DFT results

Compound & Symmetry & System & Functional & Density of states within about 0.2 eV of the Fermi energy [states/eV per atom] & Strain energy per atom [meV per atom] & Average in-plane normal stress (+ tensile, − compressive) [GPa] \\
\hline
orthorhombic Ga2ZnCu & No. 63 & -2% (010) biaxial strain & r2SCAN & 0.239 & 6.946 & -3.466 \\